DFT results

We ran DFT-r2SCAN on ThCr2Si2-type LaCo2Si2 in I4/mmm and found that its density is 6.41 g/cm³, its energy above competing phases is -67 meV/atom, its cohesive energy is 5.20 eV/atom and its states at Fermi level is 0.58 per eV per atom. We ran DFT-r2SCAN on LiCoSi4 in I4/mcm and found that its density is 3.91 g/cm³, its energy above competing phases is 152 meV/atom, its cohesive energy is 4.28 eV/atom and its states at Fermi level is 0.11 per eV per atom.